Crystal & Space group & Case & Functional & Result \\
\hline
BaTi3O6 (barium titanium oxide) & R32, no. 155 & - & RPBE & density of electronic states g(E) within roughly 0.2 eV on either side of the Fermi level 0.529 states/eV per atom; electron spin polarization in an energy window around E_F 96.16 %; maximum atom-resolved spin moment 0.982 μ_B \\
Ge2 Pb1 Se1 Te2 & P3m1, no. 156 & - & DFT-LDA & volume 26.0 Å³/atom \\
Cd2 O8 S1 Se1 & Amm2, no. 38 & (001) biaxial strain, ε = -0.8% & HSE06@PBE & computed minimum direct band gap 4.170 eV \\
Cd1 Hg3 S3 Se3 Zn2 & P31m, no. 157 & - & DFT (PBEsol) & formation energy per atom -0.43 eV atom⁻¹ \\